crystal; symmetry; method; remark; ΔE_mix vs. Imm2 Ti₃MoN₂ and Imm2 Hf₃MoN₂ [meV per atom]
Hf5TiMo2N4; C2; rSCAN; doubtful: it includes the strain energy of another functional's geometry; 17.48